Calculated properties

Na₃Ni₂OsO₆ in C2/m, monoclinic was studied in r²SCAN+U, where its asymmetry parameter η of the Ni EFG tensor equals 0.08, its principal EFG component Vzz at the Os site equals 7.28 ×10²¹ V/m² and its asymmetry parameter η of the Os EFG tensor equals 0.21.
SrPtZnSi₂ in I-4m2, tetragonal was studied in r2SCAN, where its asymmetry parameter η of the Si EFG tensor equals 0.17.
Within r2SCAN, Sr₂AgAu₆Si in C2/m, monoclinic is found to have an asymmetry parameter η of the Si EFG tensor of 0.31.
Sc₅ZrAu₆ in Immm, orthorhombic was studied in r2SCAN, where its asymmetry parameter η of the Zr EFG tensor equals 0.25.